Simulation summary

compound, symmetry, system, experiment, theory, result
Ta7Co6, R-3m, -, -, DFT (PBEsol), density of states within about 0.4 eV of the Fermi level 1.043 states/eV per atom
Y2ScInN4, Pmmm, -, -, evGW0@r²SCAN, calculated band gap 1.48 eV
defect chalcopyrite mercury selenogallate, I-4, "uniaxially strained by +3% along [001], zero transverse strain", -, DFT (PBEsol), "hole mass (harmonic mean over directions) 0.220 m_e; energy relative to the unstrained cell 3.468 meV/atom; uniaxial stress, positive in tension 1.574 GPa"
B2 lanthanum monoantimonide, -, -, "LaSb (NaCl type, Fm-3m): formation enthalpy = -70.8 kcal/mol", vdW-DF-cx, formation energy -1.01 eV/atom
K2MnGeF6, R-3, biaxially strained by +1% in the (0001) plane, -, evGW0@r²SCAN, calculated band gap 5.59 eV
MoAl4, I4/m, -, -, PET-MAD-S 1.6 (machine-learned potential), volume 15.0 Å³/atom
VWZn, P3m1, -, -, BEEF-vdW, volume 14.7 Å³/atom
V2Se3Te, P-6m2, -, -, r2SCAN meta-GGA, calculated band gap 0.00 eV